Calculated properties

formula & space group & functional & result \\
\hline
SnNbMoS6 & P3m1 & PBEsol+DMFT & largest persistent d-electron local moment in the paramagnet 0.252 μB; maximum short-time (τ = 0) d-shell moment 1.853 μB; mass enhancement m*/m 1.164 \\
Hg2CuTi-type CoMn2Ge & - & PBEsol+DMFT & largest persistent d-electron local moment in the paramagnet 2.795 μB; maximum short-time (τ = 0) d-shell moment 3.114 μB \\